DFT-r2SCAN run on amorphous Ga-Zn oxide (Ga:Zn = 1:5), O atom (bonded to 4 Zn; 3.17 Å from the defect) at interstitial H (charge -1; as H on metal; nearest metals Zn at 1.7 Å, Zn at 1.8 Å, Zn at 2.9 Å, Zn at 3.0 Å and Ga at 3.1 Å) (remark: not checked against measurements; a learned potential made the glass; usually not the lowest form at this charge; without the cell's charged background, about 0.2 eV higher per unit of positive charge; with the core hole its sign may differ) finished: O 1s binding energy shift in the initial-state approximation, relative to the O mean in the pristine film = 0.06 eV, O 1s binding energy shift in the initial-state approximation, relative to the same atom without the defect = 0.10 eV
DFT-r2SCAN run on amorphous In-Ga-Zn oxide (In:Ga:Zn = 1:1:2), O atom (bonded to 2 In and 2 Ga; to 1 In and 2 Ga without the defect; 2.98 Å from the defect) at an O vacancy holding one H (charge +1; as H on metal; the missing O was bonded to 1 In and 2 Zn; nearest metals Zn at 1.9 Å, Zn at 1.9 Å, In at 2.8 Å, Ga at 3.2 Å and Ga at 3.4 Å) (remark: not checked against measurements; a learned potential made the glass; without the cell's charged background, about 0.2 eV higher per unit of positive charge; with the core hole its sign may differ) finished: O 1s binding energy shift in the initial-state approximation, relative to the O mean in the pristine film = 0.64 eV, O 1s binding energy shift in the initial-state approximation, relative to the same atom without the defect = 0.19 eV
DFT-r2SCAN run on amorphous In-Ga-Zn-O (In:Ga:Zn = 4:1:1), O atom (of a hydroxyl; neighbours In at 2.14 Å (which has 5 O), In at 2.30 Å (5 O), In at 2.34 Å (5 O); H at 0.991 Å; 0.99 Å from the defect) at an O vacancy holding two H (charge +2; as one H on metal and a hydroxyl; the missing O was bonded to 4 In; nearest metals In at 2.1 Å, In at 2.3 Å, In at 2.5 Å, In at 2.6 Å and Ga at 3.3 Å) (remark: not checked against measurements; a learned potential made the glass; without the cell's charged background, about 0.2 eV higher per unit of positive charge; with the core hole its sign may differ) finished: O 1s binding energy shift in the initial-state approximation, relative to the O mean in the pristine film = 1.09 eV, O 1s binding energy shift in the initial-state approximation, relative to the same atom without the defect = 1.37 eV
DFT-r2SCAN run on amorphous In-Ga-Zn-O (In:Ga:Zn = 1:4:1), O atom (bonded to 3 Ga and 1 Zn; 2.50 Å from the defect) at an O vacancy holding one H (charge -1; as H on metal; the missing O was bonded to 2 Ga; nearest metals Ga at 1.9 Å, Ga at 2.3 Å, Zn at 2.6 Å, Ga at 2.9 Å and Zn at 3.0 Å) (remark: not checked against measurements; a learned potential made the glass; metals trap two of the electrons, and in HSE06 such forms are almost never as stable as charge +1; without the cell's charged background, about 0.2 eV higher per unit of positive charge; with the core hole its sign may differ) finished: O 1s binding energy shift in the initial-state approximation, relative to the O mean in the pristine film = -0.68 eV, O 1s binding energy shift in the initial-state approximation, relative to the same atom without the defect = -0.05 eV
DFT-r2SCAN run on amorphous Ga-Zn oxide (Ga:Zn = 2:1), O atom (bonded to 2 Ga and 2 Zn; 2.21 Å from the defect) at an O vacancy (charge +2; the missing O was bonded to 2 Ga and 2 Zn; nearest metals Ga at 2.1 Å, Ga at 2.3 Å, Zn at 2.4 Å, Zn at 2.7 Å and Ga at 3.6 Å) (remark: not checked against measurements; a learned potential made the glass; without the cell's charged background, about 0.2 eV higher per unit of positive charge; with the core hole its sign may differ) finished: O 1s binding energy shift in the initial-state approximation, relative to the O mean in the pristine film = 0.11 eV, O 1s binding energy shift in the initial-state approximation, relative to the same atom without the defect = 0.69 eV
DFT-r2SCAN run on amorphous oxide of In and Zn in the atomic ratio 1:5, O atom (neighbours Zn at 1.89 Å (which has 3 O), Zn at 1.95 Å (4 O), Zn at 1.98 Å (4 O), Zn at 2.03 Å (4 O); 3.03 Å from the defect) at an O vacancy with one H 2.6 Å away (charge +1; as H on metal; the missing O was bonded to 1 In and 3 Zn; the metals nearest to the vacant site are Zn at 2.4 Å, Zn at 2.6 Å, Zn at 2.7 Å, In at 2.9 Å and Zn at 3.1 Å) (remark: not checked against measurements; a learned potential made the glass; includes a lasting rearrangement of the glass; without the cell's charged background, about 0.2 eV higher per unit of positive charge; with the core hole its sign may differ) finished: O 1s binding energy shift in the initial-state approximation, relative to the O mean in the pristine film = 0.45 eV, O 1s binding energy shift in the initial-state approximation, relative to the same atom without the defect = 0.64 eV
DFT-r2SCAN run on amorphous oxide of Ga and Zn in the atomic ratio 1:2, O atom (bonded to 1 Ga and 3 Zn; 2.98 Å from the defect) at an O vacancy holding one H (charge -1; as H on metal; the missing O was bonded to 1 Ga and 3 Zn; nearest metals Zn at 1.7 Å, Ga at 1.9 Å, Zn at 1.9 Å, Zn at 2.0 Å and Zn at 3.5 Å) (remark: not checked against measurements; a learned potential made the glass; it may ionize in a larger cell; metals trap two of the electrons, and in HSE06 such forms are almost never as stable as charge +1; without the cell's charged background, about 0.2 eV higher per unit of positive charge; with the core hole its sign may differ) finished: O 1s binding energy shift in the initial-state approximation, relative to the O mean in the pristine film = -0.52 eV, O 1s binding energy shift in the initial-state approximation, relative to the same atom without the defect = -0.15 eV
DFT-r2SCAN run on amorphous In-Ga-Zn-O (In:Ga:Zn = 2:3:1), O atom (bonded to 1 In, 1 Ga and 1 Zn; 2.59 Å from the defect) at interstitial H (charge -1; as H on metal; nearest metals Ga at 1.6 Å, In at 2.0 Å, Zn at 3.0 Å, Ga at 3.1 Å and In at 3.5 Å) (remark: not checked against measurements; a learned potential made the glass; usually not the lowest form at this charge; includes a lasting rearrangement of the glass; without the cell's charged background, about 0.2 eV higher per unit of positive charge; with the core hole its sign may differ) finished: O 1s binding energy shift in the initial-state approximation, relative to the O mean in the pristine film = -0.82 eV, O 1s binding energy shift in the initial-state approximation, relative to the same atom without the defect = -0.40 eV
DFT-r2SCAN run on amorphous oxide of In and Zn in the atomic ratio 5:1, O atom (bonded to 3 In; 2.86 Å from the defect) at two interstitial H from a split H2 (charge 0; as one H on metal and a hydroxyl; the metals nearest to either H are In at 1.8 Å, Zn at 2.3 Å, Zn at 2.4 Å, In at 2.8 Å and In at 2.8 Å) (remark: not checked against measurements; a learned potential made the glass; with the core hole its sign may differ) finished: O 1s binding energy shift in the initial-state approximation, relative to the O mean in the pristine film = -0.54 eV, O 1s binding energy shift in the initial-state approximation, relative to the same atom without the defect = -0.24 eV
DFT-r2SCAN run on amorphous oxide of In and Ga in the atomic ratio 1:5, O atom (bonded to 1 In and 2 Ga; to 1 In and 3 Ga without the defect; 3.66 Å from the defect) at interstitial H (charge -1; as H on metal; nearest metals Ga at 1.5 Å, Ga at 2.6 Å, Ga at 2.7 Å, In at 2.8 Å and Ga at 3.1 Å) (remark: not checked against measurements; a learned potential made the glass; usually not the lowest form at this charge; includes a lasting rearrangement of the glass; without the cell's charged background, about 0.2 eV higher per unit of positive charge; with the core hole its sign may differ) finished: O 1s binding energy shift in the initial-state approximation, relative to the O mean in the pristine film = -0.13 eV, O 1s binding energy shift in the initial-state approximation, relative to the same atom without the defect = -0.25 eV
DFT-r2SCAN run on amorphous In-Ga-Zn-O (In:Ga:Zn = 1:1:4), O atom (bonded to 1 In, 1 Ga and 1 Zn; to 1 In, 1 Ga and 2 Zn without the defect; 1.84 Å from the defect) at interstitial H (charge +1; as a hydroxyl; nearest metals Zn at 2.4 Å, Ga at 2.4 Å, Zn at 2.6 Å, In at 2.7 Å and Ga at 3.3 Å) (remark: not checked against measurements; a learned potential made the glass; includes a lasting rearrangement of the glass; without the cell's charged background, about 0.2 eV higher per unit of positive charge; with the core hole its sign may differ) finished: O 1s binding energy shift in the initial-state approximation, relative to the O mean in the pristine film = 0.10 eV, O 1s binding energy shift in the initial-state approximation, relative to the same atom without the defect = -0.37 eV
DFT-r2SCAN run on amorphous oxide of In and Ga in the atomic ratio 2:1, O atom (bonded to 2 In and 2 Ga; 3.91 Å from the defect) at interstitial H (charge +1; as a hydroxyl; nearest metals Ga at 2.4 Å, Ga at 2.4 Å, Ga at 2.4 Å, In at 2.8 Å and In at 2.9 Å) (remark: not checked against measurements; a learned potential made the glass; without the cell's charged background, about 0.2 eV higher per unit of positive charge; with the core hole its sign may differ) finished: O 1s binding energy shift in the initial-state approximation, relative to the O mean in the pristine film = 0.50 eV, O 1s binding energy shift in the initial-state approximation, relative to the same atom without the defect = 0.13 eV
DFT-r2SCAN run on melt-quenched amorphous InGaZnO4 (quench rate 3 K/ps), O atom (bonded to 3 In and 1 Ga; 3.29 Å from the defect) at an O vacancy (charge 0; the missing O was bonded to 1 In, 1 Ga and 1 Zn; nearest metals Zn at 1.5 Å, In at 1.6 Å, Ga at 2.6 Å, Ga at 3.3 Å and In at 3.7 Å) (remark: not checked against measurements; a learned potential made the glass; with the core hole its sign may differ) finished: O 1s binding energy shift in the initial-state approximation, relative to the O mean in the pristine film = -0.24 eV, O 1s binding energy shift in the initial-state approximation, relative to the same atom without the defect = -0.04 eV
DFT-r2SCAN run on amorphous Ga-Zn oxide (Ga:Zn = 5:1), O atom (bonded to 2 Ga and 1 Zn; 3.90 Å from the defect) at interstitial H (charge -1; as a hydroxyl; nearest metals Zn at 2.5 Å, Ga at 2.5 Å, Ga at 2.5 Å, Ga at 2.6 Å and Ga at 2.8 Å) (remark: not checked against measurements; a learned potential made the glass; metals trap two of the electrons; includes a lasting rearrangement of the glass; without the cell's charged background, about 0.2 eV higher per unit of positive charge; with the core hole its sign may differ) finished: O 1s binding energy shift in the initial-state approximation, relative to the O mean in the pristine film = -0.12 eV, O 1s binding energy shift in the initial-state approximation, relative to the same atom without the defect = -0.16 eV
DFT-r2SCAN run on amorphous oxide of In and Ga in the atomic ratio 3:1, O atom (bonded to 3 In and 1 Ga; 3.66 Å from the defect) at an O vacancy (charge +2; the missing O was bonded to 2 In and 2 Ga; nearest metals Ga at 2.0 Å, Ga at 2.1 Å, In at 2.6 Å, In at 2.7 Å and In at 3.6 Å) (remark: not checked against measurements; a learned potential made the glass; without the cell's charged background, about 0.2 eV higher per unit of positive charge; with the core hole its sign may differ) finished: O 1s binding energy shift in the initial-state approximation, relative to the O mean in the pristine film = -0.04 eV, O 1s binding energy shift in the initial-state approximation, relative to the same atom without the defect = 0.03 eV
DFT-r2SCAN run on amorphous oxide of In and Zn in the atomic ratio 1:3, O atom (neighbours Zn at 1.93 Å (which has 4 O), Zn at 1.98 Å (4 O), Zn at 2.03 Å (4 O), In at 2.25 Å (5 O)), defect-free, quenched sample 7 (remark: not checked against measurements; a learned potential made the glass) finished: O 1s binding energy shift in the initial-state approximation, relative to the O mean in the pristine film = 0.51 eV
DFT-r2SCAN run on amorphous oxide of In and Ga in the atomic ratio 1:1, O atom (bonded to 1 In and 3 Ga; to 1 In and 2 Ga without the defect; 3.01 Å from the defect) at an O vacancy with one H 2.1 Å away (charge -1; as H on metal; the missing O was bonded to 2 In and 1 Ga; the metals nearest to the vacant site are Ga at 1.6 Å, In at 2.0 Å, In at 2.2 Å, In at 3.7 Å and Ga at 3.7 Å) (remark: not checked against measurements; a learned potential made the glass; it may ionize in a larger cell; metals trap two of the electrons, and in HSE06 such forms are almost never as stable as charge +1; without the cell's charged background, about 0.2 eV higher per unit of positive charge; with the core hole its sign may differ) finished: O 1s binding energy shift in the initial-state approximation, relative to the O mean in the pristine film = -0.10 eV, O 1s binding energy shift in the initial-state approximation, relative to the same atom without the defect = 0.07 eV
DFT-r2SCAN run on amorphous oxide of In and Zn in the atomic ratio 1:2, O atom (neighbours In at 2.05 Å (which has 4 O), In at 2.20 Å (6 O), In at 2.45 Å (6 O), In at 2.49 Å (6 O); 2.19 Å from the defect) at an O vacancy (charge +2; the missing O was bonded to 2 In and 2 Zn; nearest metals In at 2.2 Å, Zn at 2.2 Å, In at 2.3 Å, Zn at 2.8 Å and Zn at 3.4 Å) (remark: not checked against measurements; a learned potential made the glass; without the cell's charged background, about 0.2 eV higher per unit of positive charge; with the core hole its sign may differ) finished: O 1s binding energy shift in the initial-state approximation, relative to the O mean in the pristine film = 0.51 eV, O 1s binding energy shift in the initial-state approximation, relative to the same atom without the defect = 0.60 eV
DFT-r2SCAN run on amorphous In-Ga-Zn-O (In:Ga:Zn = 2:1:2), O atom (bonded to 1 In and 2 Zn; 3.87 Å from the defect) at an O vacancy (charge +2; the missing O was bonded to 1 In, 1 Ga and 1 Zn; nearest metals Ga at 1.9 Å, Zn at 2.0 Å, In at 2.6 Å, Ga at 3.3 Å and Ga at 3.3 Å) (remark: not checked against measurements; a learned potential made the glass; includes a lasting rearrangement of the glass; without the cell's charged background, about 0.2 eV higher per unit of positive charge; with the core hole its sign may differ) finished: O 1s binding energy shift in the initial-state approximation, relative to the O mean in the pristine film = -0.18 eV, O 1s binding energy shift in the initial-state approximation, relative to the same atom without the defect = 0.08 eV
DFT-r2SCAN run on amorphous oxide of Ga and Zn in the atomic ratio 1:1, O atom (bonded to 1 Ga and 2 Zn; 2.86 Å from the defect) at interstitial H (charge -1; as H on metal; nearest metals Ga at 1.6 Å, Zn at 1.7 Å, Zn at 2.7 Å, Ga at 2.7 Å and Ga at 3.2 Å) (remark: not checked against measurements; a learned potential made the glass; usually not the lowest form at this charge; includes a lasting rearrangement of the glass; without the cell's charged background, about 0.2 eV higher per unit of positive charge; with the core hole its sign may differ) finished: O 1s binding energy shift in the initial-state approximation, relative to the O mean in the pristine film = 0.10 eV, O 1s binding energy shift in the initial-state approximation, relative to the same atom without the defect = 0.23 eV
DFT-r2SCAN run on amorphous In-Ga-Zn oxide (In:Ga:Zn = 1:2:1), O atom (bonded to 2 Ga and 1 Zn; 3.72 Å from the defect) at interstitial H (charge -1; as a hydroxyl; nearest metals Ga at 2.4 Å, Ga at 2.4 Å, In at 2.8 Å, Ga at 2.9 Å and Ga at 3.0 Å) (remark: not checked against measurements; a learned potential made the glass; it may ionize in a larger cell; metals trap two of the electrons, and in HSE06 such forms are almost never as stable as charge +1; includes a lasting rearrangement of the glass; without the cell's charged background, about 0.2 eV higher per unit of positive charge; with the core hole its sign may differ) finished: O 1s binding energy shift in the initial-state approximation, relative to the O mean in the pristine film = -0.11 eV, O 1s binding energy shift in the initial-state approximation, relative to the same atom without the defect = 0.23 eV
DFT-r2SCAN run on amorphous In2O3, O atom (bonded to 4 In; 3.78 Å from the defect) at two interstitial H from a split H2 (charge 0; as one H on metal and a hydroxyl; the metals nearest to either H are In at 1.7 Å, In at 2.7 Å, In at 2.8 Å, In at 2.9 Å and In at 3.2 Å) (remark: not checked against measurements; a learned potential made the glass; includes a lasting rearrangement of the glass; with the core hole its sign may differ) finished: O 1s binding energy shift in the initial-state approximation, relative to the O mean in the pristine film = 0.31 eV, O 1s binding energy shift in the initial-state approximation, relative to the same atom without the defect = -0.12 eV
DFT-r2SCAN run on amorphous oxide of In and Ga in the atomic ratio 1:2, O atom (bonded to 3 Ga; 3.08 Å from the defect) at an O vacancy holding one H (charge -1; as H on metal; the missing O was bonded to 3 Ga; nearest metals Ga at 1.9 Å, Ga at 2.1 Å, Ga at 2.4 Å, Ga at 2.7 Å and Ga at 3.4 Å) (remark: not checked against measurements; a learned potential made the glass; it may ionize in a larger cell; metals trap two of the electrons, and in HSE06 such forms are almost never as stable as charge +1; without the cell's charged background, about 0.2 eV higher per unit of positive charge; with the core hole its sign may differ) finished: O 1s binding energy shift in the initial-state approximation, relative to the O mean in the pristine film = 0.79 eV, O 1s binding energy shift in the initial-state approximation, relative to the same atom without the defect = 0.58 eV
DFT-r2SCAN run on amorphous In-Ga-Zn-O (In:Ga:Zn = 3:2:1), O atom (bonded to 2 In and 2 Zn; 2.65 Å from the defect) at an O vacancy (charge +2; the missing O was bonded to 3 In and 1 Zn; nearest metals In at 2.3 Å, In at 2.3 Å, Zn at 2.5 Å, In at 2.5 Å and Ga at 3.4 Å) (remark: not checked against measurements; a learned potential made the glass; includes a lasting rearrangement of the glass; without the cell's charged background, about 0.2 eV higher per unit of positive charge; with the core hole its sign may differ) finished: O 1s binding energy shift in the initial-state approximation, relative to the O mean in the pristine film = 0.28 eV, O 1s binding energy shift in the initial-state approximation, relative to the same atom without the defect = 0.24 eV
DFT-r2SCAN run on amorphous In-Ga-Zn-O (In:Ga:Zn = 5:1:3), O atom (bonded to 2 In and 1 Zn; 3.88 Å from the defect) at interstitial H (charge -1; as a hydroxyl; nearest metals In at 2.5 Å, In at 2.5 Å, Zn at 2.5 Å, In at 2.6 Å and In at 2.7 Å) (remark: not checked against measurements; a learned potential made the glass; it may ionize in a larger cell; metals trap two of the electrons, and in HSE06 such forms are almost never as stable as charge +1; includes a lasting rearrangement of the glass; without the cell's charged background, about 0.2 eV higher per unit of positive charge; with the core hole its sign may differ) finished: O 1s binding energy shift in the initial-state approximation, relative to the O mean in the pristine film = -0.34 eV, O 1s binding energy shift in the initial-state approximation, relative to the same atom without the defect = -0.23 eV
DFT-r2SCAN run on amorphous oxide of In and Zn in the atomic ratio 2:1, O atom (neighbours Zn at 1.91 Å (which has 5 O), Zn at 1.92 Å (4 O), In at 2.24 Å (4 O); 3.1 Å from the defect) at an O vacancy (charge 0; the missing O was bonded to 3 In; nearest metals In at 1.3 Å, In at 1.7 Å, In at 3.4 Å, Zn at 3.5 Å and In at 3.5 Å) (remark: not checked against measurements; a learned potential made the glass; the structure isn't a minimum in HSE06; it may ionize in a larger cell; includes a lasting rearrangement of the glass; with the core hole its sign may differ) finished: O 1s binding energy shift in the initial-state approximation, relative to the O mean in the pristine film = -0.61 eV, O 1s binding energy shift in the initial-state approximation, relative to the same atom without the defect = -0.73 eV
DFT-r2SCAN run on amorphous In-Ga-Zn-O (In:Ga:Zn = 2:1:3), O atom (bonded to 1 In, 1 Ga and 2 Zn; 3.02 Å from the defect) at an O vacancy with two H 3.6 and 3.9 Å away (charge +2; as one H on metal and a hydroxyl; the missing O was bonded to 1 In and 3 Zn; the metals nearest to the vacant site are Zn at 1.7 Å, Zn at 2.2 Å, Zn at 2.2 Å, In at 2.5 Å and Zn at 3.0 Å) (remark: not checked against measurements; a learned potential made the glass; without the cell's charged background, about 0.2 eV higher per unit of positive charge; with the core hole its sign may differ) finished: O 1s binding energy shift in the initial-state approximation, relative to the O mean in the pristine film = 0.59 eV, O 1s binding energy shift in the initial-state approximation, relative to the same atom without the defect = 0.11 eV
DFT-r2SCAN run on amorphous In-Ga-Zn oxide (In:Ga:Zn = 1:3:2), O atom (neighbours Ga at 1.93 Å (which has 4 O), Zn at 2.02 Å (4 O), Zn at 2.02 Å (4 O), In at 2.11 Å (4 O); 3.98 Å from the defect) at an O vacancy (charge 0; the missing O was bonded to 1 In, 2 Ga and 1 Zn; nearest metals In at 1.6 Å, Ga at 2.0 Å, Zn at 2.1 Å, Ga at 2.2 Å and Zn at 3.6 Å) (remark: not checked against measurements; a learned potential made the glass; with the core hole its sign may differ) finished: O 1s binding energy shift in the initial-state approximation, relative to the O mean in the pristine film = 0.41 eV, O 1s binding energy shift in the initial-state approximation, relative to the same atom without the defect = 0.44 eV
DFT-r2SCAN run on amorphous In-Ga-Zn-O (In:Ga:Zn = 1:3:6), O atom (bonded to 1 Ga and 2 Zn; 3.22 Å from the defect) at an O vacancy (charge 0; the missing O was bonded to 1 Ga and 3 Zn; nearest metals Ga at 1.6 Å, Zn at 1.6 Å, Zn at 2.1 Å, Zn at 2.4 Å and Ga at 3.4 Å) (remark: not checked against measurements; a learned potential made the glass; with the core hole its sign may differ) finished: O 1s binding energy shift in the initial-state approximation, relative to the O mean in the pristine film = -0.02 eV, O 1s binding energy shift in the initial-state approximation, relative to the same atom without the defect = -0.21 eV
DFT-r2SCAN run on amorphous In-Ga-Zn-O (In:Ga:Zn = 10:1:1), O atom (bonded to 2 In and 1 Zn; 3.41 Å from the defect) at interstitial H (charge -1; as H on metal; nearest metals In at 1.8 Å, In at 2.6 Å, In at 2.9 Å, In at 3.0 Å and In at 3.1 Å) (remark: not checked against measurements; a learned potential made the glass; the structure isn't a minimum in HSE06; usually not the lowest form at this charge; without the cell's charged background, about 0.2 eV higher per unit of positive charge; with the core hole its sign may differ) finished: O 1s binding energy shift in the initial-state approximation, relative to the O mean in the pristine film = -0.87 eV, O 1s binding energy shift in the initial-state approximation, relative to the same atom without the defect = -0.10 eV